Calculated properties

| Compound | Symmetry | Functional | N(E) within ~0.2 eV of EF [states/eV per atom] |
|---|---|---|---|
| tin cadmium telluride Sn4CdTe5 | I4/m | HISS | 0.069 |